Simulation summary

scalar-relativistic r2SCAN predicts that an isolated system of one neutral scandium atom and one neutral tantalum atom (lowest electronic state found, the interaction energy over the bare nuclei's repulsion) (remark: not checked against measurements; lacks spin-orbit coupling, which matters here) has a screening function (1.6 Å apart) of 0.000365, a screening function (1.8 Å apart) of 3.04e-06, a screening function (2 Å apart) of -0.000159 and a screening function (2.2 Å apart) of -0.000212.
scalar-relativistic r2SCAN predicts that an isolated pair of neutral V and Hf atoms (lowest electronic state found, the interaction energy over the bare nuclei's repulsion) (remark: not checked against measurements; r2SCAN's free V atom has a configuration that isn't the lowest in CCSD(T); lacks spin-orbit coupling, which matters here) has a screening function (1 Å apart) of 0.00515, a screening function (1.1 Å apart) of 0.00342, a screening function (1.2 Å apart) of 0.00223, a screening function (1.3 Å apart) of 0.00140, a screening function (1.4 Å apart) of 0.000839 and a screening function (1.5 Å apart) of 0.000458.
scalar-relativistic r2SCAN gives an isolated pair of neutral Y and In atoms (lowest electronic state found, the interaction energy over the bare nuclei's repulsion) (remark: not checked against measurements) a screening function (2.2 Å apart) of 0.000116, a screening function (2.4 Å apart) of -1.97e-05 and a screening function (2.6 Å apart) of -0.000103.
scalar-relativistic r2SCAN gives an isolated pair of neutral Zr and Rh atoms (lowest electronic state found, the interaction energy over the bare nuclei's repulsion) (remark: not checked against measurements; r2SCAN's free Zr atom has a configuration that isn't the lowest in CCSD(T)) a screening function (1 Å apart) of 0.00700, a screening function (1.1 Å apart) of 0.00457, a screening function (1.2 Å apart) of 0.00294, a screening function (1.3 Å apart) of 0.00183, a screening function (1.4 Å apart) of 0.00106 and a screening function (1.5 Å apart) of 0.000528.
scalar-relativistic r2SCAN predicts that an isolated system of one neutral cobalt atom and one neutral lanthanum atom (lowest electronic state found, the interaction energy over the bare nuclei's repulsion) (remark: not checked against measurements; r2SCAN's free Co atom has a configuration that isn't the lowest in CCSD(T); r2SCAN's free La atom has a configuration that isn't the lowest in CCSD(T)) has a screening function (1.6 Å apart) of 4.49e-05, a screening function (1.8 Å apart) of -0.000257 and a screening function (2 Å apart) of -0.000340.
scalar-relativistic r2SCAN gives an isolated pair of neutral Cs and Tl atoms (lowest electronic state found, the interaction energy over the bare nuclei's repulsion) (remark: not checked against measurements) a screening function (0.4 Å apart) of 0.0582, a screening function (0.45 Å apart) of 0.0460, a screening function (0.5 Å apart) of 0.0371, a screening function (0.6 Å apart) of 0.0250, a screening function (0.7 Å apart) of 0.0170 and a screening function (0.8 Å apart) of 0.0119.
scalar-relativistic r2SCAN predicts that an isolated system of one neutral iodine atom and one neutral thallium atom (lowest electronic state found, the interaction energy over the bare nuclei's repulsion) (remark: not checked against measurements) has a screening function (0.9 Å apart) of 0.00855, a screening function (1 Å apart) of 0.00603 and a screening function (1.1 Å apart) of 0.00425.
scalar-relativistic r2SCAN gives an isolated pair of neutral Re and Au atoms (lowest electronic state found, the interaction energy over the bare nuclei's repulsion) (remark: not checked against measurements; lacks spin-orbit coupling, which matters here) a screening function (1.1 Å apart) of 0.00254, a screening function (1.2 Å apart) of 0.00174, a screening function (1.3 Å apart) of 0.00119, a screening function (1.4 Å apart) of 0.000817, a screening function (1.5 Å apart) of 0.000557 and a screening function (1.6 Å apart) of 0.000369.
scalar-relativistic r2SCAN gives an isolated system of one neutral niobium atom and one neutral platinum atom (lowest electronic state found, the interaction energy over the bare nuclei's repulsion) (remark: not checked against measurements; lacks spin-orbit coupling, which matters here) a screening function (1.1 Å apart) of 0.00351, a screening function (1.2 Å apart) of 0.00234, a screening function (1.3 Å apart) of 0.00152, a screening function (1.4 Å apart) of 0.000954, a screening function (1.5 Å apart) of 0.000558 and a screening function (1.6 Å apart) of 0.000286.
scalar-relativistic r2SCAN predicts that an isolated pair of neutral O and Tc atoms (lowest electronic state found, the interaction energy over the bare nuclei's repulsion) (remark: not checked against measurements; r2SCAN's free Tc atom has a configuration that isn't the lowest in CCSD(T)) has a screening function (0.8 Å apart) of 0.0183, a screening function (0.9 Å apart) of 0.0111, a screening function (1 Å apart) of 0.00656, a screening function (1.1 Å apart) of 0.00354, a screening function (1.2 Å apart) of 0.00151 and a screening function (1.3 Å apart) of 0.000156.
scalar-relativistic r2SCAN gives an isolated system of one neutral neon atom and one neutral sodium atom (lowest electronic state found, the interaction energy over the bare nuclei's repulsion) (remark: not checked against measurements) a screening function (1.4 Å apart) of 0.00442, a screening function (1.5 Å apart) of 0.00295, a screening function (1.6 Å apart) of 0.00197, a screening function (1.8 Å apart) of 0.000921, a screening function (2 Å apart) of 0.000473 and a screening function (2.2 Å apart) of 0.000280.
scalar-relativistic r2SCAN gives an isolated system of one neutral magnesium atom and one neutral mercury atom (lowest electronic state found, the interaction energy over the bare nuclei's repulsion) (remark: not checked against measurements) a screening function (1.2 Å apart) of 0.00466, a screening function (1.3 Å apart) of 0.00338, a screening function (1.4 Å apart) of 0.00248, a screening function (1.5 Å apart) of 0.00184, a screening function (1.6 Å apart) of 0.00137 and a screening function (1.8 Å apart) of 0.000754.
scalar-relativistic r2SCAN predicts that an isolated pair of neutral Fe and As atoms (lowest electronic state found, the interaction energy over the bare nuclei's repulsion) (remark: not checked against measurements) has a screening function (2 Å apart) of -0.000328.
scalar-relativistic r2SCAN predicts that an isolated system of one neutral krypton atom and one neutral molybdenum atom (lowest electronic state found, the interaction energy over the bare nuclei's repulsion) (remark: not checked against measurements) has a screening function (0.3 Å apart) of 0.130, a screening function (0.35 Å apart) of 0.101, a screening function (0.4 Å apart) of 0.0810, a screening function (0.45 Å apart) of 0.0664, a screening function (0.5 Å apart) of 0.0528 and a screening function (0.6 Å apart) of 0.0343.
scalar-relativistic r2SCAN gives an isolated pair of neutral Ca and Zn atoms (lowest electronic state found, the interaction energy over the bare nuclei's repulsion) (remark: not checked against measurements) a screening function (0.5 Å apart) of 0.0646, a screening function (0.6 Å apart) of 0.0408, a screening function (0.7 Å apart) of 0.0271, a screening function (0.8 Å apart) of 0.0190, a screening function (0.9 Å apart) of 0.0137 and a screening function (1 Å apart) of 0.0100.
scalar-relativistic r2SCAN gives an isolated system of one neutral neon atom and one neutral chromium atom (lowest electronic state found, the interaction energy over the bare nuclei's repulsion) (remark: not checked against measurements) a screening function (0.9 Å apart) of 0.0186, a screening function (1 Å apart) of 0.0138, a screening function (1.1 Å apart) of 0.00969, a screening function (1.2 Å apart) of 0.00671, a screening function (1.3 Å apart) of 0.00462 and a screening function (1.4 Å apart) of 0.00321.
scalar-relativistic r2SCAN gives an isolated system of one neutral chlorine atom and one neutral thallium atom (lowest electronic state found, the interaction energy over the bare nuclei's repulsion) (remark: not checked against measurements) a screening function (0.7 Å apart) of 0.0233, a screening function (0.8 Å apart) of 0.0161 and a screening function (0.9 Å apart) of 0.0112.
scalar-relativistic r2SCAN predicts that an isolated pair of neutral V and Ta atoms (lowest electronic state found, the interaction energy over the bare nuclei's repulsion) (remark: not checked against measurements; r2SCAN's free V atom has a configuration that isn't the lowest in CCSD(T); lacks spin-orbit coupling, which matters here) has a screening function (1 Å apart) of 0.00499, a screening function (1.1 Å apart) of 0.00321, a screening function (1.2 Å apart) of 0.00202, a screening function (1.3 Å apart) of 0.00120, a screening function (1.4 Å apart) of 0.000662 and a screening function (1.5 Å apart) of 0.000292.
scalar-relativistic r2SCAN gives an isolated system of one neutral silicon atom and one neutral tin atom (lowest electronic state found, the interaction energy over the bare nuclei's repulsion) (remark: not checked against measurements; the basis may hold a barely bound electron too tightly) a screening function (0.45 Å apart) of 0.0791.
scalar-relativistic r2SCAN predicts that an isolated system of one neutral germanium atom and one neutral iodine atom (lowest electronic state found, the interaction energy over the bare nuclei's repulsion) (remark: not checked against measurements) has a screening function (0.3 Å apart) of 0.124, a screening function (0.35 Å apart) of 0.0978, a screening function (0.4 Å apart) of 0.0787, a screening function (0.45 Å apart) of 0.0623, a screening function (0.5 Å apart) of 0.0499 and a screening function (0.6 Å apart) of 0.0336.
scalar-relativistic r2SCAN gives an isolated neutral Ne–Ne atom pair (lowest electronic state found, the interaction energy over the bare nuclei's repulsion) (remark: this method missed its lab check on noble gases' repulsion below 80 eV) a screening function (0.35 Å apart) of 0.178, a screening function (0.4 Å apart) of 0.143, a screening function (0.45 Å apart) of 0.115, a screening function (0.5 Å apart) of 0.0936, a screening function (0.6 Å apart) of 0.0639 and a screening function (0.7 Å apart) of 0.0466.
scalar-relativistic r2SCAN predicts that an isolated system of one neutral potassium atom and one neutral lanthanum atom (lowest electronic state found, the interaction energy over the bare nuclei's repulsion) (remark: not checked against measurements) has a screening function (0.25 Å apart) of 0.175, a screening function (0.3 Å apart) of 0.135, a screening function (0.35 Å apart) of 0.106, a screening function (0.4 Å apart) of 0.0854, a screening function (0.45 Å apart) of 0.0701 and a screening function (0.5 Å apart) of 0.0580.
scalar-relativistic r2SCAN gives an isolated pair of neutral Cu and Bi atoms (lowest electronic state found, the interaction energy over the bare nuclei's repulsion) (remark: not checked against measurements) a screening function (0.35 Å apart) of 0.0851, a screening function (0.4 Å apart) of 0.0669, a screening function (0.45 Å apart) of 0.0533, a screening function (0.5 Å apart) of 0.0425, a screening function (0.6 Å apart) of 0.0269 and a screening function (0.7 Å apart) of 0.0176.
scalar-relativistic r2SCAN gives an isolated pair of neutral Se and Hf atoms (lowest electronic state found, the interaction energy over the bare nuclei's repulsion) (remark: not checked against measurements) a screening function (0.35 Å apart) of 0.0837, a screening function (0.4 Å apart) of 0.0649, a screening function (0.45 Å apart) of 0.0513, a screening function (0.5 Å apart) of 0.0410, a screening function (0.6 Å apart) of 0.0260 and a screening function (0.7 Å apart) of 0.0167.